DFT results

According to HSE06+D3(BJ), TiSn2Te6 (space group P-31m) (remark: doubtful) has a DOS near E_F (about ±0.2 eV) of 0.594 states/eV per atom. According to r²SCAN, Ti4GaGe (space group P-6m2) has a DOS near E_F (about ±0.2 eV) of 0.876 states/eV per atom. According to HSE, IrGe2 (iridium germanide) (space group Fm-3m) has a DOS near E_F (about ±0.2 eV) of 0.371 states/eV per atom. At the HSE level, B4Co2LaRu2Y (space group C222) (uniaxial strain ∥ [100]: +1.5%) shows a DOS near E_F (about ±0.2 eV) of 0.104 states/eV per atom, a strain energy of 3.143 meV per atom and a stress along the uniaxial loading direction (positive for tension) of 4.789 GPa. According to HSE12s, the Mg-Lu-Cu-Ag compound MgLuCu3Ag (space group R3m) has a DOS near E_F (about ±0.2 eV) of 0.403 states/eV per atom. According to MGGAC, Ta2Nb2CN3 (space group Pmm2) has a DOS near E_F (about ±0.2 eV) of 0.418 states/eV per atom. At the GGA-PBEsol level, La2ScCu (space group P4mm) (on the lattice of La2ScAg) shows a DOS near E_F (about ±0.2 eV) of 1.398 states/eV per atom, an average electron speed at the Fermi level of 2.642 10⁵ m/s, a direction-averaged ω_p of 3.843 eV, an in-plane Drude plasma frequency of 4.189 eV, a Drude ħω_p (c-axis component) of 3.035 eV and a ρ × λ (directional average) of 11.94 10⁻¹⁶ Ω m². As measured, Mn2As (P4/nmm) has an ordered moment of 3.5 μB (tetragonal, for Mn, 290 K, Mn II site). According to r²SCAN, dimanganese arsenide (space group P4/nmm) has a DOS near E_F (about ±0.2 eV) of 0.524 states/eV per atom, a spin polarisation of the electronic states near the Fermi level of -9.23 % and a maximum local spin moment of 4.022 Bohr magnetons. At the DFT-LDA level, the Rh-Ni compound Rh3Ni (space group P-6m2) (remark: not the ground state; doubtful) shows a DOS near E_F (about ±0.2 eV) of 1.744 states/eV per atom and an average electron speed at the Fermi level of 2.906 10⁵ m/s. At the GGA-PBEsol level, AgY2ScC (silver yttrium scandium carbide) (space group P4/mmm) shows a DOS near E_F (about ±0.2 eV) of 1.053 states/eV per atom, a modulus of rigidity (Hill average) of 47.95 GPa, a polycrystalline Young's modulus (Hill) of 121.4 GPa, a single-crystal elastic constant C11 of 148.4 GPa, a single-crystal elastic constant C12 of 60.19 GPa and a single-crystal elastic constant C13 of 42.89 GPa. At the rVV10 level, vanadium(IV) telluride (space group P-3m1) (strained +1.2% in shear between [1-100] and [0001]) shows a DOS near E_F (about ±0.2 eV) of 0.879 states/eV per atom, an average electron speed at the Fermi level of 1.858 10⁵ m/s, a spin polarisation of the electronic states near the Fermi level of 74.44 %, a maximum local spin moment of 1.358 Bohr magnetons, a strain energy of 0.197 meV per atom and a stress in shear of 0.191 GPa. According to optB86b-vdW, V2GaC (space group P63/mmc) has a DOS near E_F (about ±0.2 eV) of 0.590 states/eV per atom. At the DFT-LDA level, BaCaAg4Si4 (space group Cmmm) shows a DOS near E_F (about ±0.2 eV) of 0.312 states/eV per atom. At the r²SCAN level, the Nb-Hf-Al compound NbHfAl (space group Imma) shows a DOS near E_F (about ±0.2 eV) of 0.880 states/eV per atom. According to MS0, AsGeNb (space group P4/nmm) has a DOS near E_F (about ±0.2 eV) of 0.264 states/eV per atom. At the GGA-PBEsol level, C15 Cr2Ta (uniaxial [111] strain of +2%, laterally clamped) shows a DOS near E_F (about ±0.2 eV) of 1.020 states/eV per atom, a strain energy of 6.184 meV per atom and a stress along the uniaxial loading direction (positive for tension) of 7.309 GPa.